{"compound": "a-In–Ga–Zn–O with cation ratio In:Ga:Zn = 3:2:1", "system": "O atom (bonded to 1 In and 2 Ga; 2.85 Å from the defect) at interstitial H (charge +1; as a hydroxyl; nearest metals Ga at 2.4 Å, Ga at 2.7 Å, In at 2.8 Å, Ga at 3.1 Å and Ga at 3.4 Å)", "method": "DFT (r2SCAN)", "remark": "such values missed their lab check; a learned potential made the glass", "C_Q(¹⁷O) [MHz]": 6.03, "ηQ": 0.42}
{"compound": "(112) slab of tetragonal WSi₂ with one Mg atom substituted at the W site 1.2 Å below its Si-terminated surface", "system": "structural relaxation displaces magnesium from the site", "method": "rev-vdW-DF2", "remark": "this method missed its lab check on pure metals", "substitution energy E_sub (Mg on the W site, elemental solid reference states) [eV]": 1.61, "seg. energy (ref. like site at depth 5.1 Å, negative favors this site) [eV]": -0.57}
{"compound": "a-In–Ga–Zn–O with cation ratio In:Ga:Zn = 1:1:2", "system": "Ga atom (bonded to 4 O; 3.20 Å from the defect) at interstitial H (charge -1; as H on metal; nearest metals Zn at 1.7 Å, Zn at 1.7 Å, Ga at 2.5 Å, Zn at 3.0 Å and Ga at 3.2 Å)", "method": "DFT (r2SCAN)", "remark": "not checked against measurements; a learned potential made the glass; usually not the lowest form at this charge; without the cell's charged background, about 0.2 eV higher per unit of positive charge; with the core hole its sign may differ", "Ga 1s XPS binding energy shift (initial-state approximation) referenced to the mean of all Ga sites in the defect-free film [eV]": 0.25, "Ga 1s binding energy shift in the initial-state approximation, relative to the same atom without the defect [eV]": -0.03}
{"compound": "the gas-phase dissociation Nb(NtBu)F⁻ → NbF⁻ + NtBu", "method": "ωB97M-V//ωB97X-D3(BJ)", "remark": "not checked against measurements; a ground state's spin is unsure", "dissociation energy D_0 [eV]": 5.49}
{"compound": "pristine monoclinic HfO₂(001)", "system": "S atom (in C2H5S; bonded to C, and to 2 Hf of the surface) of reacted EtSH (split into C2H5S (on Hf) and H (on O)), θ = 0.95 nm⁻²", "method": "PBEsol ΔSCF on r2SCAN+rVV10 geometries", "remark": "its lab check passed, but had no case like this; the surface is metastable, as it has a lower form; other products may be lower", "binding energy Eb of the sulfur 2p3/2 level with respect to the vacuum level of the surface without adsorbates (calibrated to one measured line) [eV]": 167.44}
{"compound": "model structure 2 for the SiO₂-on-Si(001) system", "system": "O atom (bonded to 2 Si at 1.61 to 1.63 Å with an angle of 140°; 1.9 Å from the defect's centre; 0.3 Å into the amorphous SiO2 from the interface) at an O vacancy with added H (charge +1; 1.3 Å into the Si from the interface) in a stack", "method": "hybrid DFT (HSE06)", "remark": "one small model of the interface", "IAO atomic charge of oxygen in the electronic ground state [e]": -0.89}
{"compound": "clean Ru(0001)", "system": "reaction Hf(NEtMe)4 → Hf(NEtMe)3* + NEtMe* (Hf(NEtMe)4 = tetrakis(ethylmethylamido)hafnium) at a full inhibitor layer of pyridine (bound by pyridine → pyridine*; 2.5 per nm²), at a gas pressure of 10 Pa, in a 1.57 nm² simulation cell", "method": "transition-state theory on optB88-vdW//r2SCAN+rVV10", "remark": "not checked against measurements; an unconfirmed saddle; the inhibitors move aside, over an unknown barrier; the product can fall back, so it assumes a further step that takes 1 s; with estimated vibrations", "log10 of the net turnover frequency in s⁻¹ at 150 °C, neglecting competing reactions": -6.7, "log10 of the net turnover frequency in s⁻¹ at 250 °C, neglecting competing reactions": -8.7, "log10 of the net turnover frequency in s⁻¹ at 350 °C, neglecting competing reactions": -10.6}
{"compound": "Si (elemental silicon)", "system": "Vac_{Si}-Te_{Si}, overall spin moment 1 μB when the defect charge is -1, 0 μB when it is -2", "method": "hybrid DFT (HSE06)", "remark": "it has rearranged away from the named sites", "ΔQ (-1/-2) [amu^½ Å]": 9.75, "largest single-atom relaxation between charge states -1 and -2 [angstrom]": 0.79}
{"compound": "loss of one H atom from adsorbed CH₃CHCHC to the Mo(110) surface, leaving CH₂CHCHC* and H*", "method": "rev-vdW-DF2", "remark": "not checked against measurements", "energy change of the surface reaction, each species adsorbed on its own [eV]": -0.60}
{"compound": "an isolated pair of neutral N and Xe atoms", "system": "lowest electronic state found, spin-unrestricted", "method": "scalar-relativistic r2SCAN", "⟨S^2⟩ at 0.2 Å separation": 0.75, "⟨S^2⟩ at 0.25 Å separation": 0.75, "⟨S^2⟩ at 0.3 Å separation": 0.75, "⟨S^2⟩ at 0.35 Å separation": 0.75, "⟨S^2⟩ at 0.4 Å separation": 0.75, "⟨S^2⟩ at 0.45 Å separation": 0.75}
{"compound": "OH-terminated α-Al₂O₃(0001) with 15.3 bridging OH nm⁻²", "system": "band of the bend of CH bonded to two C (the 6th highest in wavenumber of 7 such; one mode per cell) at the reacting site after the step O-H* + Hf(MeCp)2Me(OMe) → O-Hf(MeCp)2(OMe)* + CH4, cell covering 1.4 square nanometres", "method": "DFT-PBEsol", "remark": "such values missed their lab check in r2SCAN+rVV10; the product may have lower forms", "harmonic wavenumber [cm⁻¹]": 786}
{"compound": "neutral In–P bond hydrolysis in In(OH)₂(H₂O)–PH₂ (InP cluster model) in water", "system": "pure-water hydrolysis, 4 explicit water molecules added", "method": "ωB97M-V/C-PCM//B3LYP-D4", "remark": "this method missed its lab check; no saddle was found, so a constrained structure stands in for it; includes the metal's uptake of water; the metal may hold too few waters", "ΔG‡(TS2) with respect to the separated reactants for In–P bond scission at 25 °C [kJ mol⁻¹]": 128.3}
{"compound": "electron-impact fragmentation of SnOBr₂ gas into a rearranged SnOBr⁺ cation and the atomic anion Br⁻", "method": "CCSD(T)//ωB97X-D3(BJ)", "remark": "not checked against measurements", "thermodynamic threshold energy at 0 K [eV]": 7.40}
{"compound": "amorphous InGaZnO4 (cooled at 3 K/ps)", "system": "Zn atom (neighbours O at 1.87, 1.92 and 2.01 Å; H at 1.65 Å; nearest metal Zn at 2.87 Å; 1.65 Å from the defect) at an O vacancy holding two H (charge 0; as two H on metals; the missing O was bonded to 2 In, 1 Ga and 1 Zn; nearest metals Ga at 1.7 Å, Zn at 2.0 Å, In at 2.2 Å, In at 2.6 Å and Zn at 3.3 Å)", "method": "DFT (r2SCAN)", "remark": "such values missed their lab check; a learned potential made the glass", "C_Q(⁶⁷Zn) [MHz]": -21.8, "ηQ": 0.75}
{"compound": "the reaction Co(Me-amd)* → Co(CH3NC(CH3)NCH2)* + H* on Al/Co-terminated CoAl(110)", "system": "Me-amd: N,N'-dimethylacetamidinate", "method": "harmonic transition-state theory on r2SCAN+rVV10//rev-vdW-DF2", "remark": "the same calculation in rev-vdW-DF2 missed its lab check on barriers; the energy of spin polarization is rev-vdW-DF2's; the program warned about an electronic state; the slab's lower magnetic state isn't used", "log10 of the reverse rate constant in s⁻¹ at 300 °C, per site at unit coverages": 2.4}
{"compound": "regular Si-O bond near the a-SiO₂/a-InGaZnO₄ interface", "system": "0.1 Å into the amorphous InGaZnO4 from interface 2, total charge 0, reaction: Si-O + H2 → Si-H + H-O", "method": "hybrid DFT (HSE06)", "remark": "one path at one site in one model; an end point may not be fully relaxed; more than one step, with one saddle converged; the path dips below its end; the products have a lower arrangement; not checked against measurements", "reverse activation energy [eV]": 0.59}
{"compound": "amorphous HfO₂ film on a monolayer of MoS₂", "system": "O atom (bonded to 5 Hf at 2.10 to 2.71 Å; 4.4 Å from the defect's centre; 4.7 Å into the amorphous HfO2 from the interface) at an O vacancy (charge +2; 2.1 Å into the amorphous HfO2 from the interface) in a stack", "method": "HSE06 ΔSCF on HSE06+D3(BJ) geometries", "remark": "atoms' shifts narrowly missed their lab check; one small model of the interface", "ΔEB(O 1s) relative to the same atom in the defect-free system [eV]": 0.42}
{"compound": "amorphous SiO2 with 4.1 OH per nm²", "system": "reaction O-H* + HBpin → O-B(pin)* + H2 (HBpin = pinacolborane), 1.45 nm² cell", "method": "rev-vdW-DF2//r2SCAN+rVV10", "remark": "not checked against measurements; one patch of a glass that a learned potential made; the slab has a lower form", "energy of the adsorbed products relative to the separated reactants [eV]": -0.91, "overall reaction energy, separated reactants to separated products [eV]": -0.84, "energy cost of desorbing the volatile by-product [eV]": 0.07}
{"compound": "the reaction 2 RhCp(CO)2(g) + 11 AlH(CH3)2(g) → Rh2Al9(s) + 2 AlCp(g) + 5/2 C2H2(g) + 4 CO(g) + 2 H2(g) + 17 CH4(g)", "method": "CCSD(T) with measured sublimation enthalpies and rev-vdW-DF2's formation energy of the solid", "reaction enthalpy at 298 K [eV]": -10.38}
{"compound": "fcc Cu(111) / Si-terminated fluorite CoSi2(111) junction", "system": "bottom-up, matched 9:4 in-plane cells, ≤ 0.5% lattice strain, aligned close-packed directions", "method": "r2SCAN + Landauer transport", "remark": "this method missed its lab check on sharp joins of pure metals; an idealized interface", "resistance-area product [fΩ m²]": 1.72, "R̄ (incident from bottom Cu) [%]": 67.7, "average reflection probability of electrons arriving from the overlying CoSi₂ [%]": 56.0, "conductance per area from the Landauer formula [×10¹⁵ S/m²]": 0.3595}
{"compound": "Si₂ON₂ (disilicon dinitride oxide)", "space_group": "Cmc2₁", "system": "Sc_{Si}", "method": "hybrid DFT (HSE06)", "distance between Sc and its nearest neighbor O in the +1 charge state [angstrom]": 1.85, "distance of the Sc atom from the lattice site, charge +1 [angstrom]": 0.39, "distance between Sc and its nearest neighbor O in the 0 charge state [angstrom]": 1.87, "distance of the Sc atom from the lattice site, charge 0 [angstrom]": 0.42, "distance between Sc and its nearest neighbor O in the -1 charge state [angstrom]": 1.89, "distance of the Sc atom from the lattice site, charge -1 [angstrom]": 0.22}
{"compound": "gas-phase dissociation OSiMe3⁻ → SiMe3⁻ + O", "system": "parent molecule: trimethylsiloxyl radical", "method": "ωB97M-V//ωB97X-D3(BJ)", "remark": "not checked against measurements", "dissociation energy D_0 [eV]": 7.03}
{"compound": "layered hexagonal (held flat) AlN with Ge on 12.5% of the cation sites and compensating vacancies on 4.17% of the cation sites", "system": "stress-free, one quasi-random Al40Ge6N48 cell", "method": "DFT (LDA)", "remark": "not checked against measurements", "a-axis lattice constant [angstrom]": 3.275, "unit-cell edge c [angstrom]": 4.152}
{"compound": "an O vacancy near the interface of amorphous HfO2 on amorphous InGaZnO4", "system": "6.4 Å into the amorphous InGaZnO4 from interface 1, at a site bonded to 1 Ga + 2 In + 1 Zn", "method": "HISS", "remark": "one site in one model; a metastable level in HSE06; the glass itself may hold the carrier; the same calculation in HSE06 missed its lab check", "ε(+1/0) − E_VBM, a-InGaZnO₄ [eV]": 2.58}